Computed values

| Compound | Space group | Functional | ε(0) |
|---|---|---|---|
| KCaYF6 | P-6 | PBEsol | 10.1 |